Calculated properties

PET-MAD, on structures that it relaxed and DFT didn't predicts that Ag1 Cu2 O4(100) surface (C2/m) (remark: on (100), nearest to O) has an activation energy for dissociative chemisorption of H2(g) (ML potential energies and geometries) of 1.11 eV and an energy of the H2 dissociation transition state, optimised and evaluated with a machine-learned interatomic potential of 1.11 eV.

PET-MAD, on structures that it relaxed and DFT didn't predicts that Mg1 O2 Se2 Y2(11-20) surface (R-3m) (remark: on (11−20), next to O and Y) has an activation energy for dissociative chemisorption of H2(g) (ML potential energies and geometries) of 0.54 eV, an energy barrier for H2(ads) dissociation from a machine learning force field (MLFF), with structures optimised by the same model of 0.70 eV and an energy of the H2 dissociation transition state, optimised and evaluated with a machine-learned interatomic potential of 0.54 eV.

PET-MAD, on structures that it relaxed and DFT didn't gives Ga1 Ge1 Rh1 Yb1(001) surface (Pnma) (remark: on (001), nearest to Ga and Yb) an activation energy for dissociative chemisorption of H2(g) (ML potential energies and geometries) of 0.45 eV and an energy of the H2 dissociation transition state, optimised and evaluated with a machine-learned interatomic potential of 0.45 eV.

PET-MAD, on structures that it relaxed and DFT didn't gives the (0001) surface of PbScO2 (R-3m) (remark: on (0001), next to Pb) an activation energy for dissociative chemisorption of H2(g) (ML potential energies and geometries) of 1.86 eV, an energy of the H2 dissociation transition state, optimised and evaluated with a machine-learned interatomic potential of 1.86 eV and a machine-learned force field (MLFF) energy of side-by-side H2 dissociation products at MLFF-optimized geometries of 0.87 eV.

PET-MAD, on structures that it relaxed and DFT didn't gives Co2 Ge2 Pr1(001) surface (I4/mmm) (remark: on the Pr side of (001), next to Ge and Pr) an activation energy for dissociative chemisorption of H2(g) (ML potential energies and geometries) of 0.19 eV, an energy barrier for H2(ads) dissociation from a machine learning force field (MLFF), with structures optimised by the same model of 0.28 eV and an energy of the H2 dissociation transition state, optimised and evaluated with a machine-learned interatomic potential of 0.19 eV.

PET-MAD, on structures that it relaxed and DFT didn't gives C3 N3 Y2 Zr4(001) surface (P21/m) (remark: on (001), nearest to N) an activation energy for dissociative chemisorption of H2(g) (ML potential energies and geometries) of 0.51 eV and an energy of the H2 dissociation transition state, optimised and evaluated with a machine-learned interatomic potential of 0.51 eV.

PET-MAD, on structures that it relaxed and DFT didn't gives Cr3 O5 Rb1(001) surface (P21/m) (remark: on (001), next to Cr) an activation energy for dissociative chemisorption of H2(g) (ML potential energies and geometries) of 1.67 eV, an energy barrier for H2(ads) dissociation from a machine learning force field (MLFF), with structures optimised by the same model of 1.77 eV, an energy of the H2 dissociation transition state, optimised and evaluated with a machine-learned interatomic potential of 1.67 eV and a machine-learned force field (MLFF) energy of side-by-side H2 dissociation products at MLFF-optimized geometries of 0.67 eV.